First-principles data

[r²SCAN] CaFe4Sb12 (Im-3), neutral Sb vacancy, 34-atom cell: mean radial shift ⟨Δr⟩ of the defect's first neighbours (negative if inward) = 0.050 Å, max. displacement of host atoms = 0.168 Å
[r2SCAN+rVV10] CdSn2S3 (#44), neutral Cd vacancy (V_Cd), 30-atom host supercell: mean radial shift ⟨Δr⟩ of the defect's first neighbours (negative if inward) = 0.485 Å, max. displacement of host atoms = 0.593 Å
[r²SCAN] In4NP3 (#25), neutral In vacancy (V_In) (next to 1 N), 32-atom host supercell (remark: doubtful: the result may have an error that comes from the set-up or the analysis): mean radial shift ⟨Δr⟩ of the defect's first neighbours (negative if inward) = 0.271 Å
[r²SCAN] ScHfAl4 (#216), neutral Hf vacancy (V_Hf), 48-atom host supercell: mean radial shift ⟨Δr⟩ of the defect's first neighbours (negative if inward) = 0.021 Å, max. displacement of host atoms = 0.079 Å